Simulation summary

gaseous ZrI4 (name: zirconium tetraiodide) was studied in r2SCAN-D4//ωB97X-D3(BJ) (remark: not checked against measurements), where its adiabatic ionization energy equals 9.14 eV and its adiabatic electron affinity equals 2.01 eV. gaseous Rh(allyl)2 (name: bis(allyl)rhodium) was studied in ωB97M-V//ωB97X-D3(BJ) (remark: not checked against measurements), where its adiabatic ionization energy equals 6.28 eV, its vertical electron affinity equals 1.16 eV, its adiabatic electron affinity equals 1.47 eV and its anion vertical detachment energy equals 1.53 eV. gaseous WClBr2 (name: dibromochlorotungsten) was studied in B2GP-PLYP-D3(BJ)//ωB97X-D3(BJ) (remark: not checked against measurements; a ground state's spin is unsure), where its adiabatic ionization energy equals 7.91 eV. gaseous CF3OCF=CF2 (name: perfluoro(methyl vinyl ether)) was studied in r2SCAN-D4//ωB97X-D3(BJ), where its adiabatic ionization energy equals 9.15 eV. gaseous IrF3(OH) (name: trifluoro(hydroxo)iridium) was studied in ωB97M-V//ωB97X-D3(BJ) (remark: not checked against measurements; a ground state's spin is unsure), where its adiabatic ionization energy equals 11.27 eV. Within ωB97M-V//ωB97X-D3(BJ), gaseous PHBr2 (name: dibromophosphine) (remark: not checked against measurements) is found to have an adiabatic ionization energy of 9.40 eV, a vertical electron affinity of 0.00 eV, an adiabatic electron affinity of 1.56 eV and an anion vertical detachment energy of 3.78 eV. Within ωB97M-V//ωB97X-D3(BJ), gaseous ScF2 (name: scandium difluoride) is found to have an adiabatic ionization energy of 6.98 eV. Within B2GP-PLYP-D3(BJ)//ωB97X-D3(BJ), gaseous AsH2 (name: arsenic dihydride) is found to have an adiabatic ionization energy of 9.35 eV. gaseous SiH(OH2) (name: aquahydridosilicon) was studied in ωB97M-V//ωB97X-D3(BJ) (remark: not checked against measurements), where its adiabatic ionization energy equals 6.22 eV. gaseous Mo(cod)(CO)3 (name: tricarbonyl(1,5-cyclooctadiene)molybdenum) was studied in ωB97M-V//ωB97X-D3(BJ) (remark: not checked against measurements; far from the other functionals), where its adiabatic ionization energy equals 6.59 eV. gaseous MoO3 (name: molybdenum trioxide) was studied in ωB97M-V//ωB97X-D3(BJ), where its adiabatic ionization energy equals 11.00 eV. Within ωB97M-V//ωB97X-D3(BJ), gaseous AuBr3 (name: gold tribromide) (remark: not checked against measurements) is found to have an adiabatic ionization energy (the cation is rearranged) of 8.94 eV, a vertical electron affinity of 4.18 eV, an adiabatic electron affinity of 4.52 eV and an anion vertical detachment energy of 4.78 eV. gaseous Rh(OAc)2 (name: bis(acetato)rhodium) was studied in PBE0-D3(BJ)//ωB97X-D3(BJ) (remark: not checked against measurements; a ground state's spin is unsure), where its adiabatic ionization energy equals 8.53 eV. gaseous Zr(CH2SiMe3)Cl2 (name: dichloro(trimethylsilylmethyl)zirconium) was studied in ωB97M-V//ωB97X-D3(BJ) (remark: not checked against measurements), where its adiabatic ionization energy (the cation is rearranged) equals 5.95 eV. Within ωB97M-V//ωB97X-D3(BJ), gaseous SnCl4(py) (name: tetrachloro(pyridine)tin) (remark: not checked against measurements; DFT may falsely share the charge between the ion's pieces) is found to have an adiabatic ionization energy (the cation is in loosely held pieces) of 9.41 eV. gaseous Al(NEt2)3 (name: tris(diethylamido)aluminium) was studied in PBE0-D3(BJ)//ωB97X-D3(BJ) (remark: not checked against measurements), where its adiabatic ionization energy equals 6.93 eV. gaseous AlH2Et (name: ethyldihydridoaluminium) was studied in r2SCAN-D4//ωB97X-D3(BJ), where its adiabatic ionization energy equals 8.66 eV. gaseous WOF3(AsH3) (name: (arsine)trifluorooxotungsten) was studied in ωB97M-V//ωB97X-D3(BJ) (remark: not checked against measurements), where its adiabatic ionization energy equals 7.62 eV. Within ωB97M-V//ωB97X-D3(BJ), gaseous HfH(iPr)2 (name: hydridodiisopropylhafnium) (remark: not checked against measurements) is found to have an adiabatic ionization energy (the cation is rearranged) of 5.27 eV. gaseous CHFBr2 (name: dibromofluoromethane) was studied in r2SCAN-D4//ωB97X-D3(BJ) (remark: not checked against measurements), where its adiabatic ionization energy (the cation is rearranged) equals 10.09 eV, its adiabatic electron affinity (the anion is in loosely held pieces) equals 1.21 eV and its anion vertical detachment energy (the anion is in loosely held pieces) equals 3.52 eV. gaseous AlF3(CO) (name: carbonyltrifluoroaluminium) was studied in PBE0-D3(BJ)//ωB97X-D3(BJ) (remark: not checked against measurements; DFT may falsely share the charge between the ion's pieces), where its adiabatic ionization energy (the cation is in loosely held pieces) equals 12.62 eV. Within ωB97M-V//ωB97X-D3(BJ), gaseous SiH3CH (remark: not checked against measurements) is found to have an adiabatic ionization energy (the cation is rearranged) of 6.61 eV. gaseous Si2 (name: disilicon) was studied in CCSD(T)//ωB97X-D3(BJ), where its adiabatic ionization energy equals 7.86 eV and its adiabatic electron affinity equals 2.12 eV. gaseous Sn(NEtMe)3 (name: tris(ethylmethylamido)tin) was studied in PBE0-D3(BJ)//ωB97X-D3(BJ) (remark: not checked against measurements; the ion is at best metastable), where its adiabatic ionization energy equals 6.09 eV.